First-principles data

crystal & functional & remark & Tb spin magnetic moment m$_s$ [Bohr magnetons] & experiment \\
\hline
hcp Tb & LDA & 4f moments left out & 0.00 & ordered moment 9.5 μB (hcp, for Tb, neutron diffraction) \\